| compound | case | theory | remark | result |
|---|---|---|---|---|
| α-cristobalite SiO$_2$(101) slab with 4.9 single Si–OH groups per square nanometer of surface | reaction O-H* + SnBr4 → O-SnBr3* + HBr (first ligand exchange), cell area 1.63 nm² | HSE06-D3(BJ)//r²SCAN+rVV10 | not checked against measurements | initial-state adsorption energy ΔE$_{ads}$ (negative if energetically favourable) -0.71 eV; ΔE$_{rxn}$ (separated reactants → separated products) 0.38 eV; final-state energy with the by-product desorbed, referenced to the isolated reactants (best site found) 0.26 eV; energy change on going from infinitely separated reactants to surface-bound products, before any desorb -0.17 eV; desorption energy of the gaseous byproduct 0.54 eV |
| β-phase Si$_3$N$_4$ (10$\bar{1}$0) surface functionalized with NH$_2$ at 4.5 groups/nm² and NH at 4.5 groups/nm² | etch step (*N)3SiF + HCl(g) → (*N)2SiClF + *NH (HCl breaking the Si-N back bond), cell area 1.32 nm² | rev-vdW-DF2//r²SCAN+rVV10 | not checked against measurements; a proton is already shared or passed in the adsorbed state | binding energy of the reactant to the surface (negative if bound) -1.30 eV |